Calculations on the etch step *NH + HBr(g) → Br (held as an anion, near the surface but with no covalent bond to it) + *NH-H (HBr splitting its H-Br bond) on GaN(10-10) with each topmost Ga capped by one NH2 and each topmost N by one H (simulation box with 0.99 nm² in-plane area) with r2SCAN+rVV10 yield an interatomic distance between the newly bonded N and H atoms in the product of 1.03 Å.
Calculations on one P atom on free-standing monolayer 1H-WSe2 with two Se vacancies, one in each face and as close as they can be with rev-vdW-DF2 on r2SCAN+rVV10 geometries (remark: barely checked against measurements) yield an adsorption energy E_ads at the most favourable site (referenced to the free atom, positive means bound) of 4.61 eV and an energy relative to an adatom on the pristine sheet, at its deepest site of -4.03 eV.
With r2SCAN+rVV10, we obtain for Ga-substituted polar orthorhombic Hf0.5Zr0.5O2 with Ga on 12.5% of cation sites and 3.12% of the O sites vacant to compensate it (epitaxial constraint: polar phase (111), biaxial strain +2%, orientation of lowest energy for this phase, 1 SQS, Hf14Zr14Ga4O62) (remark: not checked against measurements; the best-oriented polar phase is strongly distorted) a smallest of the three pseudocubic lattice parameters of 5.045 Å, a second-longest pseudocubic lattice parameter of 5.110 Å and a max(apc, bpc, cpc) of 5.279 Å.
With DFT (r2SCAN), we obtain for Ru (Fm-3m, no. 225) (under (110)[1-10] shear, all other stress components relaxed) (remark: past the first instability in r2SCAN) a min. Ru-Ru distance at max. stress (neighbors defined at zero strain) of 2.55 Å and a longest Ru–Ru bond length at peak stress (bonds as defined in the unstrained crystal) of 2.90 Å.
With rev-vdW-DF2, we obtain for Fe_5 on a bare (110)-oriented rutile TiO2 substrate (most stable cluster geometry obtained, surface reaction not included) (remark: the same calculation in r2SCAN+rVV10 missed its lab check; depends on the slab's thickness) an average adatom–adatom binding energy per atom of the cluster, isolated-adatom reference (positive = attractive) of 0.51 eV, a detachment energy of one atom to an isolated adatom of 0.62 eV, an E_form per atom (vs. bulk metal) of 1.63 eV, an Eb = (E_slab + n E_atom − E_cluster/slab)/n of 3.40 eV and a reaction energy for dissociation into adsorbed fragments of 3 and 2 atoms of 1.42 eV.
Calculations on the net deposition reaction 5 Mo(C6H6)2(gas) + 3/2 Si2H6(gas) = Mo5Si3(solid) + 10 C6H6(gas) + 9/2 H2(gas) with CCSD(T) with measured sublimation enthalpies and rev-vdW-DF2's formation energy of the solid yield a 298 K reaction enthalpy of -12.36 eV.
Calculations on Si on In's site next to interstitial O in bixbyite In2O3 (Ia-3) (charge +1, C1 symmetry, local vibrational mode: the highest of 5 found about its light atoms, mainly a stretch of O-O) with DFT (r2SCAN) yield a proportion of the vibrational mode's kinetic energy localised on the oxygen of the defect of 0.59, a normalised kinetic energy distribution (KED) weight in the mode for a neighbouring O atom 1.47 Å away from the defect's O of 0.34, a proportion of the vibrational mode's kinetic energy localised on the silicon of the defect of 0.06 and an angle between ⟨111⟩ and the displacement of the defect O atom of 5 °.
Calculations on the reaction Ga(C2H5)2* → GaC2H5* + H* + C2H4(g) (β-hydride elimination; the group's β H atom goes to a surface In atom that is bonded to its site) at two bonded surface atoms (In-H and P-Ga(C2H5)2) on otherwise clean InP(110) surface (slab model with a 1.47 nm² lateral cell) with HSE06-D3(BJ)//r2SCAN+rVV10 (remark: not checked against measurements) yield an energy change of reaction, final state = separated products of 2.07 eV, an E_rxn, adsorbed final state, no desorption of 1.71 eV and a desorption energy E_des (gaseous product) of 0.36 eV.
Calculations on the reaction Si-O + H2 → Si-H + H-O of one molecule with one Si-O bond in normal-density amorphous SiO2 generated by bond switching (attack on Si bonded to 4 O, cleaving one typical 1.6 Å bond to O that bridges 2 Si at 147°) with r2SCAN+rVV10 (remark: not checked against measurements; the glass is a bond-switching model) yield a ΔE(free molecule + empty glass → pre-reaction complex) of -0.11 eV.
Calculations on an O atom (bonded to 3 In at 2.00 to 2.11 Å) in amorphous oxide of In and Zn in the atomic ratio 2:1 (pristine structure from quench run 7) with r2SCAN with semicore states (remark: such values missed their lab check; a learned potential made the glass) yield a nuclear quadrupole coupling constant C_Q of ¹⁷O of 4.60 MHz.
Calculations on the cleavage of the Si–Si bond in the Si cluster model SiH(SiH3)2-SiH3 by aqueous OH⁻ (1 M etchant, 2 more waters treated explicitly, associative channel) with LC-ωPBE-D3(BJ)/SMD//B3LYP-D4 (remark: this method missed its lab check) yield a ΔG of the product complex vs. separated reactants (25 °C) of -48.8 kJ mol⁻¹.
With harmonic transition-state theory on r2SCAN+rVV10//rev-vdW-DF2, we obtain for the dissociation of adsorbed NH3 into adsorbed NH2 and H on Mo(321) with 1.2 preadsorbed ethylbenzene molecules per nm² (1.67 nm² cell, PhEt: ethylbenzene) (remark: the same calculation in rev-vdW-DF2 missed its lab check on clean surfaces' barriers; any barrier to entering the layer is left out) a log10(reaction probability per collision from the gas) at 300 °C, site blocking by the layer ignored of 0.0.
Calculations on the gas-phase ion-pair formation e⁻ + Pd(MeCp)(allyl) → Pd(allyl)⁺ + MeCp⁻ + e⁻ with r2SCAN-D4//ωB97X-D3(BJ) (remark: not checked against measurements) yield a thermochemical threshold at 0 K of 8.02 eV.
Calculations on the reaction Cu(P(CH3)3)Cp(g) + 1/2 O2(g) + NH3(g) → Cu(s) + CpH(g) + P(CH3)3(g) + 1/2 N2(g) + H2O(g) with RPBE//rev-vdW-DF2 (remark: this method missed its lab check, putting depositions too far uphill) yield a ZPE-uncorrected reaction energy (electronic energies only) of -1.92 eV, a Gibbs free energy change at 200 °C for gaseous reactants and products each at 1 bar of -2.64 eV, a Gibbs free energy change at 300 °C for gaseous reactants and products each at 1 bar of -2.77 eV and a Gibbs free energy change at 400 °C for gaseous reactants and products each at 1 bar of -2.89 eV.
Calculations on the band of the bend of CH bonded to two C and Ru (mixed with the C-C stretch of CH bonded to two C and Ru; the highest in wavenumber of 5 such; 2 modes per cell) at the reacting site after the step O-H* + RuCp2 → O-Ru(C5H5)* + CpH on hydroxyl-terminated α-Al2O3(0001) (15.3 μ-OH/nm²) (computational cell 1.4 nm² in area) with r2SCAN+rVV10 (remark: the product may have lower forms) yield a proportion of the band due to the named motion of 59 %.
With transition-state theory on PBEsol with r2SCAN+rVV10's prefactor, we obtain for a single Ag adatom at a close-packed step of Al(100) (remark: the same calculation in r2SCAN+rVV10 missed its lab check on barriers) a jump rate per path over the step edge to the lower terrace at 25 °C of 0.62 s⁻¹, a jump rate per path over the step edge to the lower terrace at 100 °C of 220 s⁻¹, a jump rate per path over the step edge to the lower terrace at 250 °C of 180000 s⁻¹ and a jump rate per path over the step edge to the lower terrace at 400 °C of 7.3e+06 s⁻¹.
Calculations on an In atom (bonded to 5 O; 3.46 Å from the defect) at an O vacancy holding two H (charge 0; as two H on metals; the missing O was bonded to 1 In and 3 Zn; nearest metals Zn at 1.8 Å, In at 1.9 Å, Zn at 2.0 Å, Zn at 3.2 Å and Zn at 3.2 Å) in low-density a-InGaZnO4 model with ρ = 4.75 g·cm⁻³ with DFT (r2SCAN) (remark: such values missed their lab check, which had only other elements; a learned potential made the glass; includes a lasting rearrangement of the glass) yield a ¹¹⁵In C_Q of 239 MHz and an asymmetry ηQ of the quadrupole coupling tensor of 0.74.
With rev-vdW-DF2, we obtain for O2* dissociation to 2 O* on Ir(100) (remark: this method missed its lab check; it probably has a faster way to split) an ETS − EIS, with the adsorbed reactant as initial state of 0.08 eV and an apparent activation energy relative to the gas-phase reactant of -1.92 eV.
Calculations on gaseous Cu(OH)(iPr-amd) (name: (N,N'-diisopropylacetamidinato)(hydroxo)copper) with G0W0@ωB97X-D3(BJ)//ωB97X-D3(BJ) (remark: not checked against measurements) yield a binding energy of the occupied level numbered 25 from the HOMO, degenerate sets counted once of 13.0 eV, a binding energy of the occupied level numbered 26 from the HOMO, degenerate sets counted once of 13.3 eV, a binding energy of the occupied level numbered 27 from the HOMO, degenerate sets counted once of 13.5 eV, a binding energy of the occupied level numbered 28 from the HOMO, degenerate sets counted once of 13.6 eV, a binding energy of the occupied level numbered 29 from the HOMO, degenerate sets counted once of 13.7 eV and a binding energy of the occupied level numbered 30 from the HOMO, degenerate sets counted once of 13.8 eV.
Calculations on the silicon-fluorine pair (Si_Hf–F_O) in ferroelectric orthorhombic HfO2 (charge 0, spin 1/2, on the O site with 3 Hf at a mean 2.10 Å, about C1 symmetry, nucleus: O with 3 Hf at 2.06 to 2.11 Å, 3.0 Å from the atom with the most spin) with DD-PBE0 on HSE06 geometries (remark: this charge is never the stable one; the electron may be partly the host's own) yield a ¹⁷O isotropic hyperfine coupling constant of -28.9 MHz, a ¹⁷O anisotropic hfi parameter (A∥ − a)/2 of -3.71 MHz, a ¹⁷O quadrupole coupling constant of 1.49 MHz and a Voronoi atomic spin population ρ of 0.048 electrons.
With DFT (r2SCAN), we obtain for an O atom (bonded to 4 In; 3.35 Å from the defect) (the higher in coupling of 2 such) at an O vacancy with one H 3.7 Å away (charge -1; as H on metal; the missing O was bonded to 3 In; the metals nearest to the vacant site are In at 1.9 Å, In at 2.0 Å, In at 2.4 Å, In at 2.7 Å and Zn at 4.0 Å) in amorphous oxide of In and Zn in the atomic ratio 5:1 (remark: such values missed their lab check; a learned potential made the glass; the structure isn't a minimum in HSE06; it may ionize in a larger cell; metals trap two of the electrons, and in HSE06 such forms are almost never as stable as charge +1) a nuclear quadrupole coupling constant C_Q of ¹⁷O of 2.80 MHz and an asymmetry ηQ of the quadrupole coupling tensor of 0.30.
Calculations on gaseous CH3CF2 (name: 1,1-difluoroethyl radical) with G0W0@ωB97X-D3(BJ)//ωB97X-D3(BJ) (remark: not checked against measurements) yield a binding energy of the occupied level numbered 1 from the HOMO, degenerate sets counted once of 9.4 eV, a binding energy of the occupied level numbered 2 from the HOMO, degenerate sets counted once of 14.5 eV, a binding energy of the occupied level numbered 3 from the HOMO, degenerate sets counted once of 14.9 eV, a binding energy of the occupied level numbered 4 from the HOMO, degenerate sets counted once of 15.2 eV, a binding energy of the occupied level numbered 5 from the HOMO, degenerate sets counted once of 15.4 eV and a binding energy of the occupied level numbered 6 from the HOMO, degenerate sets counted once of 15.5 eV.
With LAK on r2SCAN geometries, we obtain for an O atom (bonded to 2 In and 1 Zn; 3.16 Å from the defect) at an O vacancy (charge +2; the missing O was bonded to 1 In, 1 Ga and 1 Zn; nearest metals In at 2.3 Å, Zn at 2.7 Å, Zn at 2.7 Å, Ga at 3.2 Å and Ga at 3.4 Å) in amorphous mixed oxide of indium, gallium and zinc in the atomic proportions 4:2:3 (remark: such values missed their lab check; a learned potential made the glass; includes a lasting rearrangement of the glass) a nuclear quadrupole coupling constant C_Q of ¹⁷O of -2.95 MHz.
Calculations on an O atom (bonded to 1 Ga and 3 Zn; 3.32 Å from the defect) at interstitial H (charge -1; as a hydroxyl; nearest metals Zn at 2.3 Å, Zn at 2.4 Å, Zn at 2.6 Å, Ga at 2.6 Å and Zn at 2.6 Å) in amorphous oxide of Ga and Zn in the atomic ratio 1:5 with HSE06 on r2SCAN geometries (remark: such values missed their lab check; a learned potential made the glass; metals trap two of the electrons, and in HSE06 such forms are almost never as stable as charge +1; includes a lasting rearrangement of the glass) yield a nuclear quadrupole coupling constant C_Q of ¹⁷O of -1.25 MHz.
Calculations on Sc-V co-doped Pbcn Hf0.5Zr0.5O2 (9.38 cat.% Sc, 9.38 cat.% V) (fully relaxed Hf13Zr13Sc3V3O64 supercell, one special quasi-random structure) with HSE06 on r2SCAN+rVV10 geometries (remark: not checked against measurements) yield an energy of the highest filled state with respect to the polar Pca2_1 phase's, with the anions as the alignment reference of -0.24 eV and a conduction band minimum relative to that of the polar Pca21 phase (aligned at the anions) of 0.35 eV.
With ωB97X-D3(BJ), we obtain for the gas-phase ligand exchange Co(Me-amd)2 + Al(CH3)3 → Co(Me-amd)(CH3) + Al(Me-amd)(CH3)2 (Me-amd: N,N'-dimethylacetamidinate) a new Co–C bond length in the first product of 1.99 Å, a Mayer's bond order for the new cobalt-carbon bond in the first-listed product of 1.02, a Hirshfeld charge of Co in the first product of 0.42 e, an Al-N distance (new bond, second product) of 1.94 Å, a Mayer bond order of the new Al-N bond in the second product of 1.28 and a Hirshfeld charge on Al in the second product of 0.49 e.
Calculations on the reaction GeH3SiH3(g) → GeH2SiH3* + H* (dissociative adsorption) at the two atoms of one dimer (bare Si and bare Si) on otherwise Cl-terminated Si(001)-(2×1) (simulation box cross-sectional area: 2.36 nm2) with r2SCAN+rVV10 (remark: so low a frequency is only rough) yield an imaginary wavenumber of the transition state (lower limit) of 141 cm^-1.
Calculations on O interstitial defect near the interface between SiO2 and the underlying Si3N4 (depth of 1.4 Å in amorphous Si3N4 from interface 2, 2 Si neighbor(s) in charge state +2, 2 Si neighbor(s) in charge state -2) with DFT (r2SCAN) (remark: one site in one model; the glass itself may hold the carrier; includes a wider rearrangement of the stack; its depth differs with its charge; the same calculation in HSE06 missed its lab check) yield a defect level (+1/0) above EV of a-Si3N4 of 0.25 eV.
With DFT (r2SCAN), we obtain for an O atom (bonded to 4 In; 3.06 Å from the defect) at interstitial H (charge -1; as a hydroxyl; nearest metals In at 2.6 Å, In at 2.6 Å, In at 2.8 Å, In at 2.9 Å and In at 3.3 Å) in amorphous oxide of In and Ga in the atomic ratio 2:1 (remark: not checked against measurements; a learned potential made the glass; metals trap two of the electrons, and in HSE06 such forms are almost never as stable as charge +1; without the cell's charged background, about 0.2 eV higher per unit of positive charge; with the core hole its sign may differ) an O 1s BE shift (initial state only) vs. mean O BE of the defect-free film of 0.04 eV and a ΔEB(O 1s, initial state) with respect to the same site in the defect-free cell of 0.14 eV.
With DFT (PBEsol), we obtain for a copper interstitial defect (Cu_i) in zinc-blende GaSb (defect charge of +1) (remark: the host's gap nearly or wholly closes in this functional) a Cu self-force constant along the softest principal axis of 0.8 eV/Å², an on-site force constant of Cu along the intermediate principal axis of 4.4 eV/Å² and an on-site force constant of Cu along the stiffest direction of 4.4 eV/Å².
Calculations on the reaction cyclo[C(CH3)(Si)CHCHCHCH]* → (MeCp)* + Si* on Si-terminated ZrSi2(021) (axes c < a < b) with optB88-vdW//rev-vdW-DF2 (remark: not checked against measurements) yield a reaction energy at infinite separation of the adsorbed species of -0.34 eV.
Calculations on C on Si's site near the interface of SiO2 on Si0.75Ge0.25(001) strained to Si (1.1 Å into the amorphous SiO2 from interface 1, at a site bonded to 4 O) with hybrid DFT (HSE06) (remark: one site in one model; shallow levels aren't counted) yield a stable charge state q for EF anywhere in the Si0.75Ge0.25 band gap of 0.00 e.